Simulation summary

tetragonal PdCs3F5 (P4/mmm, tetragonal) by r2SCAN+rVV10 → density ρ 4.52 g/cm³, energy relative to competing phases 97 meV/atom, cohesive energy Ec 3.68 eV per atom
orthorhombic AuRbO2 (Cmcm, orthorhombic) by r2SCAN → calculated Eg (direct) 2.33 eV
monoclinic molybdenum ditelluride (C2/m, monoclinic) by PBEsol → density ρ 7.64 g/cm³, DOS(EF) 0.33 per eV per atom; vs experiment: MoTe2 (P63/mmc): density = 7.7 g/cm³
ThRe2SiC (Cmcm) by r2SCAN → width of the energy window where the principal components of Re ε differ in sign 0.00 eV, C*ab 5, L* colour parameter 76, CIELAB a* 4, b* 4, minimum plasma frequency over polarization directions 2.82 eV